First-principles data

Task: estimate the r2SCAN+rVV10 shifted to the HSE06 gap result for BiTe2 (C2/m, no. 12).
Answer: long-wavelength refractive index 4.56, high-frequency relative permittivity 20.8, index of refraction at 589 nm 5.07, birefringence Δn at long wavelengths 0.924, birefringence at 589 nm 1.511 and lowest photon energy with direct absorption coefficient α_dir ≥ 1 μm⁻¹ 0.74 eV

Task: estimate the DFT-r2SCAN result for In2Zn9Ba3 (Immm, no. 71).
Answer: ΔE_f -0.2 eV atom⁻¹

Q: What does r2SCAN+rVV10 give for Rb3SbCl6 (P21/c, no. 14)?
A: The electric field gradient (EFG) V_zz at antimony nuclei is 1.25 ×10²¹ V/m², the EFG asymmetry parameter η at the Sb site is 0.87, the absolute value of eQV_zz/h at the antimony nucleus is 16.5 MHz and the highest nuclear quadrupole resonance frequency of antimony is 4.45 MHz.

Q: What does r2SCAN+U give for MgNiFe4O8 (C2/m)?
A: The width of the fully spin-polarized energy window below the VBM is 0.70 eV and the opposite-spin conduction band edge above the CBM is 0.64 eV.

Task: estimate the DFT-r2SCAN result for Zn3Cu2Y (P6/mmm, no. 191).
Answer: ε′(633 nm) -10 and Im(ε) at 633 nm 8.0

Q: What does r2SCAN+U give for FeK3F6 (Fm-3m, no. 225)?
A: The ΔE_f is -2.9 eV atom⁻¹.

Task: estimate the DFT-r2SCAN result for ordered PdZn2Ga0.5Al0.5 (P-6m2, no. 187) (remark: metallic, and in good metals electrons carry most of the heat).
Answer: K/G 2.53, longitudinal speed of sound 4.85 km/s, transverse wave speed c_T 2.47 km/s, average sound speed v_avg 2.77 km/s, T_Debye 332 K and minimum phonon thermal conductivity 0.88 W/m-K

Task: estimate the r2SCAN+rVV10 shifted to the HSE06 gap result for ordered KNaPS3 (C2/m, no. 12).
Answer: long-wavelength refractive index 1.97, high-frequency relative permittivity 3.89, index of refraction at 589 nm 2.04, birefringence Δn at long wavelengths 0.123, birefringence at 589 nm 0.136 and Abbe number 22

Q: What does DFT-HSE06 give for Nb3SBrCl6 (P3m1)?
A: The calculated bandgap energy is 1.7 eV.

Q: What does r2SCAN+rVV10 shifted to the HSE06 gap give for C14H11N3O4 (P21, no. 4)?
A: The refractive index n at 43° from [100] (λ = 589 nm) is 1.61, the refractive index n along [010] at λ = 589 nm is 1.97 and the principal refractive index at 589 nm (axis inclined 42° to c) is 2.06.

Q: What does r2SCAN+rVV10 give for RhLa3NTe (P21/m, no. 11)?
A: The 2p-projected electron count per N site in the occupied bands is 3.8, the E_F-referenced center of mass of the occupied N 2p partial DOS is -2.57 eV, the 5s-projected electron count per Te site in the occupied bands is 1.7, the E_F-referenced center of mass of the occupied Te 5s partial DOS is -11.46 eV, the 5p-projected electron count per Te site in the occupied bands is 4.6 and the E_F-referenced center of mass of the occupied Te 5p partial DOS is -3.16 eV.

Q: What does r2SCAN+rVV10 give for La4Sb3Te (I4/mmm, no. 139)?
A: The average volume of lanthanum atoms by Bader partitioning is 24.5 Å3, the average volume of antimony atoms by Bader partitioning is 45.0 Å3 and the average volume of tellurium atoms by Bader partitioning is 43.1 Å3.

Task: estimate the DFT-HSE06 result for CrPS (P213).
Answer: calculated direct band gap 2.41 eV

Q: What does DFT-r2SCAN give for Re4V5 (I4/mmm, no. 139)?
A: The ΔE_f is -0.4 eV atom⁻¹.

Q: What does r2SCAN+U give for CaLaFeO4 (I4mm)?
A: The Fe–O nearest-neighbor distance is 1.93 Å, the Ca–O nearest-neighbor distance is 2.26 Å and the La–O nearest-neighbor distance is 2.31 Å.

Task: estimate the DFT-r2SCAN result for Al3Sr (P63/mmc, no. 194).
Answer: R(450 nm) 60 %, R(550 nm) 56 %, R(633 nm) 60 % and R(650 nm) 59 %

Q: What does DFT-r2SCAN give for Ir4SrSi3 (P4/mmm, no. 123)?
A: The shear modulus μ is 84.7 GPa, the elastic modulus is 211 GPa, the negative ratio of transverse to axial strain is 0.25, the mass density is 11.8 g cm⁻³, the hydrostatic bulk modulus is 130 GPa and the universal anisotropy index A^U is 0.77.

Task: estimate the DFT-r2SCAN result for Ca2MgPd2 (C2/c).
Answer: unscreened intraband plasma energy 4.12 eV, lowest principal unscreened plasma frequency 3.59 eV, energy of the lowest plasmon mode 8.23 eV, quasi-static Q_LSPR (−ε_1/ε_2) at 633 nm 1.1, solar absorptance of an opaque sample 35 % and T_lum (film thickness 10 nm) 47 %

Task: estimate the DFT-r2SCAN result for VU2Na3Se6 (C2/m, no. 12).
Answer: absolute local spin moment on U including SOC 2.25 μ_B, absolute local spin moment on V including SOC 2.52 μ_B and total spin magnetic moment with spin-orbit coupling 7.77 μB per formula unit

Q: What does DFT-r2SCAN give for Zn7Au3Ag2 (P2/m, no. 10)?
A: The average volume of silver atoms by Bader partitioning is 17.6 Å3, the average volume of gold atoms by Bader partitioning is 20.6 Å3 and the average volume of zinc atoms by Bader partitioning is 13.8 Å3.

Q: What does DFT-r2SCAN give for In2Sr (Imma, no. 74)?
A: The average volume per atom is 30 Å³ per atom.

Task: estimate the DFT-r2SCAN result for Ba2As2O7 (P-1).
Answer: As–O nearest-neighbor distance 1.66 Å and Ba–O nearest-neighbor distance 2.64 Å

Task: estimate the DFT-r2SCAN result for Au2CuSr6 (Pnnm, no. 58).
Answer: average volume of strontium atoms by Bader partitioning 32.5 Å3, average volume of copper atoms by Bader partitioning 54.8 Å3 and average volume of gold atoms by Bader partitioning 61.3 Å3

Q: What does r2SCAN+rVV10 give for Pd3ScBa2Sb4 (P-4m2, no. 115)?
A: The Pd–Sb nearest-neighbor distance is 2.71 Å, the Sc–Sb nearest-neighbor distance is 2.84 Å and the Ba–Sb nearest-neighbor distance is 3.60 Å.